DFT results

SrMg₂O₃ (space group Immm, No. 71) by r²SCAN0 => magnetization M 0.00 μB/atom
KAl₃SnP₄ (space group P6₃mc, No. 186) by r²SCAN+rVV10 => magnetization M 0.00 μB/atom
TlAuGeTe3 (space group P4/mcc) by r2SCAN => magnetization M 0.00 μB/atom
Ti₂TcRu (space group Fm3̄m, No. 225) by r2SCAN => magnetization M 0.00 μB/atom
Fe₆GaSi (space group R3̄m, No. 166) by r2SCAN => magnetization M 1.80 μB/atom
V₂Be₃Si (space group R3̄m, No. 166) by r2SCAN => magnetization M 0.00 μB/atom
Hg₃SeS₂ (space group C2, No. 5) by r2SCAN => magnetization M 0.00 μB/atom
TlAcO₃ (space group P2₁/m, No. 11) by r2SCAN => magnetization M 0.00 μB/atom
Li₂AgIn₂AlTe₆ (space group I4̄2d, No. 122) by r2SCAN => magnetization M 0.00 μB/atom
thallium bismuth telluride (TlBiTe₂) (space group R3̄m, No. 166) by rev-vdW-DF2 => magnetization M 0.00 μB/atom
CaAgBi (space group P6₃mc, No. 186) by r²SCAN+rVV10 => magnetization M 0.00 μB/atom
HoScHg (space group Pnma, No. 62) by r2SCAN (remark: 4f moments left out) => magnetization M 0.00 μB/atom
LaBiHf₂O₇ (space group P3₁21, No. 152) by r2SCAN => magnetization M 0.00 μB/atom
Hf₄CdGaC₂ (space group P6̄m2, No. 187) by PBEsol => magnetization M 0.00 μB/atom
ZrTiN2 (space group I41/amd) by r2SCAN => magnetization M 0.00 μB/atom
HfGe₃O₈ (space group C2/m, No. 12) by HSE06 => magnetization M 0.00 μB/atom
Ta4GeTe (space group P4/nmm) by r²SCAN+rVV10 => magnetization M 0.00 μB/atom
Zr6In2N (space group Fm-3m) by r2SCAN (remark: the magnetic order is undecided) => magnetization M 0.11 μB/atom
trirutile iron tellurate by r²SCAN+U => magnetization M 0.00 μB/atom
copper(I) oxide (Cu₂O) (space group Cmce, No. 64) by r²SCAN+U => magnetization M 0.00 μB/atom
MnZr(BO₃)₂ (space group R3̄, No. 148) by r²SCAN+U => magnetization M 0.00 μB/atom
BaTeF₆ (space group P1̄, No. 2) by r²SCAN+rVV10 => magnetization M 0.00 μB/atom
CrZrV₂O₆ (space group R3, No. 146) by r2SCAN => magnetization M 0.20 μB/atom
CuTe₅ (space group C2/m, No. 12) by rev-vdW-DF2 => magnetization M 0.00 μB/atom